DFT results

[rVV10] orthorhombic ScInTe₃ (space group Cmc2₁) (remark: without LO-TO splitting): maximum zone-center phonon frequency (no LO-TO splitting) = 217 cm^-1
[r2SCAN] orthorhombic Ga₄Al₃P₇ (space group Imm2), Pb replacing Ga (site 2 of 2), 1 out of 8: computed largest energy gap near the Fermi level = 0.974 eV, computed ε(lowest unoccupied) − ε(highest occupied) = 0.000 eV
[PBEsol] monoclinic AuAlS₂(010) surface (space group P2/c), film 10.6 angstroms in thickness: electron affinity = 4.06 eV
[r2SCAN] monoclinic InGaPAs (space group P2), neutral antisite In on the As sublattice (site 2 of 2), 24 atoms per supercell, pure elements as reference (remark: doubtful): ΔEf = 2.30 eV
[DD-PBE0] Sr3ScRhO6 (space group R-3c), Ba substituting for Sr, 1 in 12: computed largest energy gap near the Fermi level = 4.627 eV, computed ε(lowest unoccupied) − ε(highest occupied) = 4.627 eV
[rVV10] NbSn3S7Se (space group P3m1): DOS within ~0.4 eV of EF = 0.226 states/eV per atom
[rVV10] MoSTe (space group P3m1), neutral Mo-on-Te antisite (site 1 of 3), 36-atom cell (remark: doubtful): total magnetic moment per cell = 0.100 Bohr magnetons, largest atomic spin magnetic moment = 0.023 Bohr magnetons
[PBEsol] VPd14Ga (space group P4/mmm), neutral Pd vacancy (site 2 of 5), 32-atom cell, from the pure elements: ΔEf = 1.56 eV
[r2SCAN] tetragonal HfRh₄Ga₃ (space group P4/mmm), neutral Ga vacancy (site 3 of 3), supercell size: 32 atoms: mean outward displacement of first-shell atoms from the defect site = 0.044 Å, max. displacement of host atoms = 0.099 Å
[AM05] tetragonal SrMgPdGe₂ (space group I4̄m2), In replacing Pd, 1 out of 5: DOS within ~0.4 eV of EF = 0.283 states/eV per atom
[HSE06] Y₃Sc₇, thin (100)-oriented layer, parent-cubic {110} orientation, thickness of about 8 Å, with replacement of the outermost scandium by hafnium: computed energy gap = 0.00 eV
[PBEsol+DMFT] tetragonal MnPd₆Al (space group P4/mmm), neutral antisite Al on the Mn sublattice, supercell size: 32 atoms: largest persistent d-electron local moment in the paramagnet = 4.047 Bohr magnetons, largest equal-time local magnetic moment of any d shell = 4.133 Bohr magnetons
[r2SCAN+rVV10] monoclinic ordered ZrSe₁.₅Te₀.₅ (space group C2/m), neutral Se vacancy (site 3 of 3), 36 atoms per supercell, pure elements as reference: ΔEf = 3.32 eV
[OFR2] vanadium aluminium carbide MAX phase, Bi replacing vanadium, 1 out of 16: DOS within ~0.4 eV of EF = 0.607 states/eV per atom
[HSE06] cubic Mo₃Al₂C (space group P4₁32), Na replacing Mo, 1 out of 12: substitution energy E_sub = 2.11 eV
[LDA] rhombohedral ordered PbS₀.₅Te₀.₅(112̄0) surface (space group R3m), film 8.5 angstroms in thickness: γ_surf = 0.39 J/m^2